Calculations on Li on Ca's site in anorthite (CaAl2Si2O8) (space group P-1) (site 2i at 0.19 0.08 0.08) with r2SCAN with HSE06 band edges (remark: further charges may be stable) yield a FWHM at room temperature of the luminescence from electron capture by a centre of charge 0 of 0.88 eV.
With r2SCAN with HSE06 band edges, we obtain for a vacancy on the Sc sublattice in Sc4In2O9 (scandium indium oxide) (space group P-3c1, #165) (crystallographic site 4d, x/a = 1/3, y/b = 2/3, z/c = 0.31) a FWHM at room temperature of the luminescence from electron capture by a centre of charge -2 of 0.69 eV.